Calculated properties

(001)-oriented PdNi₅Al₆ surface (space group C2/m, no. 12), thickness t = 6.1 Å by DFT (PBEsol) -> WF 4.78 eV
CoNiAl₂, film, in (110) orientation,, approx. thickness 10 Å, Cu instead of the outermost Al by DFT (PBE) -> WF 4.80 eV
(0001)-oriented Mo₃InTe₃ surface (space group P6₃/m, no. 176), thickness t = 4.6 Å by DFT-LDA -> WF 4.82 eV
Sb3GaSe4Te2, Br substituting for Se (site 3 of 4) in a sheet, 1 in 8 by r2SCAN meta-GGA (remark: doubtful) -> WF 4.42 eV
(101̄0)-oriented hexagonal close-packed Tc surface, thickness t = 7.1 Å by DFT (PBEsol) -> WF 4.59 eV; vs experiment: Tc (P63/mmc): work function = 4.88 eV (polycrystal)
(110)-oriented NiRu surface (space group P4/mmm, no. 123), thickness t = 10.9 Å by DFT (PBEsol) -> WF 5.02 eV
HfNbCrN3 (space group P3m1), (11-20) surface, 6.3 Å film by r2SCAN meta-GGA (remark: doubtful) -> WF 3.46 eV
(001)-oriented rock-salt InTe surface, thickness t = 15.4 Å by DFT (PBE) -> WF 4.30 eV
(110)-oriented Heusler ZrCo₂Sn surface, thickness t = 6.6 Å by r2SCAN+rVV10 (remark: doubtful) -> WF 4.13 eV
Pt2GeSi (space group Pmma), (100) surface, 4.9 Å film by DFT (PBEsol) -> WF 4.99 eV
TaNbN2 (space group Pmm2), (010) surface, 4.4 Å film by DFT (PBEsol) -> WF 4.03 eV
InSb, film, in (010) orientation,, approx. thickness 9 Å, P instead of the outermost Sb by DFT (PBE) -> WF 4.29 eV
(100)-oriented CrB-type CaSi surface, thickness t = 11.2 Å by r2SCAN meta-GGA -> WF 3.63 eV
WSiGe (space group Cmmm), (010) surface, 15.9 Å film by RPBE -> WF 4.23 eV
Ba3Ge2 (space group P43212), (100) surface, 12.5 Å film by DFT (PBE) -> WF 2.45 eV
Rh2CoNi2Al5 (space group C2/m), (100) surface, 11.7 Å film by DFT (PBEsol) -> WF 4.36 eV